{"compound": "beta-Zr2N2S", "method": "r2SCAN+rVV10", "magnetic moment per atom [μB per atom]": 0.00}
{"compound": "NaAs", "space_group": "P212121", "method": "r2SCAN+rVV10", "magnetic moment per atom [μB per atom]": 0.00}